First-principles data

[DFT-HSE06] Cu₃Co [#166]: formation energy = 0.02 eV/atom
[SOGGA11] La₂Ga₃Ge [#25]: formation energy = -0.83 eV/atom
[DFT-r2SCAN] TiRhZn [P-3m1]: formation energy = -0.64 eV/atom
[DFT-PBEsol] Ti2WIn [P4/mmm]: formation energy = -0.21 eV/atom
[PET-MAD-S 1.6 (machine-learned potential)] WVCSi [#25]: formation energy = -0.11 eV/atom
[optB88-vdW] W3Te5Se [Cm]: formation energy = -0.12 eV/atom
[DFT-PBEsol] Fr₂K₂Br₃Cl [#6]: formation energy = -1.85 eV/atom
[SCAN] Mg2SiO4 [Fd-3m]: formation energy = -3.12 eV/atom [experiment: formation enthalpy -2133.2 kJ/mol, or -3.1585 eV/atom (γ (spinel), 298 K, assessed from calorimetry and phase equilibria)]